formula	case	method	remark	result
a-InGaZnO4 (low density, 5.53 g/cc)	In atom (with a share of the trapped electrons; neighbours O at 2.08, 2.12, 2.29 and 2.45 Å; nearest metal In at 2.75 Å; 1.55 Å from the defect) at an O vacancy (charge 0; the missing O was bonded to 2 In and 1 Ga; nearest metals In at 1.5 Å, In at 2.0 Å, Ga at 2.9 Å, Ga at 3.2 Å and In at 3.2 Å)	r²SCAN	such values missed their lab check, which had only other elements; a learned potential made the glass; the sign means little, as η is near 1	quadrupole coupling C_Q of ¹¹⁵In 299 MHz; field-gradient asymmetry η 1
gas-phase reaction HfI → Hf + I	-	PBE0-D3(BJ)	spin-orbit coupling is treated only roughly	Hf-I distance to the leaving ligand in the reactant 2.677 Å; total Wiberg-Mayer bond order to the leaving ligand 1.26; relaxed force constant of the bond that breaks 155 N/m; Bader charge on the leaving ligand in the reactant -0.57 e; electronic dissociation energy to unrelaxed fragments 353 kJ/mol
H2* + Cl* → HCl* + H* on Ir(111)	-	harmonic transition-state theory on RPBE//rev-vdW-DF2	only an estimate, as no saddle converged	log10 of the forward rate constant in s⁻¹ (200 °C, per site at unit coverages) 6.7; log10 of the forward rate constant in s⁻¹ (300 °C, per site at unit coverages) 7.3; log10 of the forward rate constant in s⁻¹ (400 °C, per site at unit coverages) 7.6; log10 of the backward rate constant in s⁻¹ (300 °C, per site at unit coverages) 10.9
Al(CH3)ClF adsorbed on Al/Rh-terminated RhAl(110)	-	RPBE//rev-vdW-DF2	the same calculation in rev-vdW-DF2 missed its lab check; some starts fell apart, so it may be short-lived	adsorption energy (negative if bound) -0.99 eV; formation energy (against Al(s), CH4(g), HCl(g), HF(g) and H2(g)) -2.64 eV
otherwise hydrogen-covered 4H-SiC(0001)	reaction B(CH3)3(g) → B(CH3)2* + CH3* (dissociative adsorption) at two neighbouring top atoms (bare Si and bare Si), 0.98 nm² surface cell	ωB97M-V//r2SCAN+rVV10	not checked against measurements; its electronic state is in doubt	adsorption energy before reaction (negative if bound) -1.17 eV; reaction energy (from the separated reactants to the product) -3.15 eV
gas-phase reaction Si(CH3)2(N(CH3)2)2 + HOSiH2OSiH2OH → Si(CH3)2(N(CH3)2)(OSiH2OSiH2OH) + HN(CH3)2	second reactant: a molecular model of a pair of neighbouring silanols; surface modeled: silica	ωB97X-D3(BJ)	-	activation entropy at 298 K and 1 bar (from separated reactants, singlet path) -230.1 J/(mol K); zero-point contribution to the activation enthalpy (from separated reactants, singlet path) 17.6 kJ/mol
β-Ga2O3	osmium-on-gallium substitution (Os(Ga)), ground-state configuration in each charge state	HSE	the supercell may bias an open shell's anisotropy; not checked against measurements	transition level above the valence band top at a hydrostatic volume change of -1.5% (+2/+1) 1.865 eV; transition level above the valence band top at a hydrostatic volume change of +1.5% (+2/+1) 1.888 eV; transition level above the valence band top at -2% biaxial strain in the (001) plane (+2/+1) 1.906 eV; transition level above the valence band top at +2% biaxial strain in the (001) plane (+2/+1) 1.760 eV; transition level above the valence band top at -1% strain under uniaxial stress along [100] (+2/+1) 1.879 eV; transition level above the valence band top at +1% strain under uniaxial stress along [100] (+2/+1) 1.871 eV
fourth transition state in the aqueous cleavage of the Si-O bond of Si(OH)2F-OSi(OH)3 (a cluster model of SiO2) by water (helped by H2PO4⁻)	3 further explicit waters, etchant at 1 mol/L, associative path; at this point: Si-O breaks	ωB97M-V/SMD//B3LYP-D4	-	Si-O Wiberg bond order (bond to the leaving group) 0.26; intrinsic atomic orbital charge on the central Si 1.94 e; intrinsic atomic orbital charge on the leaving O -0.88 e
5-layer stack of WSe2 in AbA BcB CbC BcB CbC stacking	stacking listed bottom to top, anions in uppercase	r2SCAN+rVV10	not checked against measurements	mean electrostatic potential at layer 5's atoms minus layer 4's (from the bottom) -7.2 mV; electron transfer upward from layer 4 to layer 5 0.09 ×10¹² cm⁻²
gaseous GaMe2(SiCl3)	name: dimethyl(trichlorosilyl)gallium	B2GP-PLYP-D3(BJ)//ωB97X-D3(BJ)	not checked against measurements	vertical ionization energy 9.30 eV; adiabatic ionization energy 8.42 eV; vertical electron affinity 0.43 eV; adiabatic electron affinity 1.02 eV; anion vertical detachment energy 1.85 eV
hydroxylated m-HfO2(-111) with 2.3 terminal and 2.3 bridging OH/nm²	etch step *Hf + *OH + HI(g) → *Hf-I + H2O(g) (HI turning OH into H2O), 1.31 nm² surface cell	HSE06-D3(BJ)//r2SCAN+rVV10	not checked against measurements	adsorption energy before reaction (negative if bound) -0.65 eV; reaction energy (from the separated reactants to the separated products) -0.69 eV; reaction energy (from the separated reactants to the separated products, at the best site found) -0.75 eV; reaction energy (from the separated reactants to the adsorbed products, before desorption) -1.84 eV; desorption energy of the gaseous product 1.15 eV
the reactant complex of the gas-phase ligand exchange GaF3 + Si2H6 → GaHF2 + SiH3SiH2F	singlet	ωB97X-D3(BJ)	-	entropy at 298 K and 1 bar relative to the separated reactants -133.0 J/(mol K); Ga-Si distance (additional bond between the two reactants) 2.94 Å; Ga-Si Mayer bond order (additional bond between the two reactants) 0.14; total Hirshfeld charge on the first reactant's atoms -0.20 e
gas-phase dissociative ionization e⁻ + MoO2Cl2(NHMe2) → MoOCl2(NHMe2)⁺ + O + 2 e⁻	-	ωB97M-V//ωB97X-D3(BJ)	not checked against measurements	thermochemical threshold energy at 0 K 12.61 eV
tetragonal (P42/nmc) ZrO2 with Zn on 3.12% of the cation sites and W on 3.12% of the cation sites	stress-free, one quasi-random Zr30ZnWO64 cell	r2SCAN+rVV10	this method missed its lab check	mean static permittivity (at fixed strain) 50.0; lowest principal static permittivity (at fixed strain) 19.2; middle principal static permittivity (at fixed strain) 62.1; highest principal static permittivity (at fixed strain) 68.6
reaction N(CH3)2* + NH3* → HN(CH3)2* + NH2* on Mo/N-terminated β-Mo2N(001)	-	rev-vdW-DF2	-	N-H distance in the transition state (breaking bond) 1.30 Å; N-H distance in the transition state (forming bond) 1.30 Å; magnitude of the transition state's imaginary frequency (rigid slab) 1044 cm-1; net Bader charge on the adsorbate in the transition state -0.49 e; zero-point correction to the forward barrier -0.12 eV
zinc-blende BP	antimony-on-boron substitution (Sb(B))	DD-RSH-CAM	-	transition level above valence band (+2/+1) 1.07 eV; transition level below conduction band (+2/+1) 0.89 eV; transition level above valence band (+1/0) 1.48 eV; transition level below conduction band (+1/0) 0.47 eV